Computed values

With r²SCAN, we obtain for Sc₂Mn₃Rh in P6₃/mmc a ΔE_f of -0.39 eV atom⁻¹.

Calculations on UZn₃P₃ in P6₃/mmc with PBE yield a ΔE_f of -0.42 eV atom⁻¹.

Calculations on potassium hexafluoromolybdate(III) (K₃MoF₆) in P2₁/c with r²SCAN+U yield a ΔE_f of -3.00 eV atom⁻¹.

Calculations on Sr2PCl in R-3m with r²SCAN+rVV10 yield a ΔE_f of -1.98 eV atom⁻¹.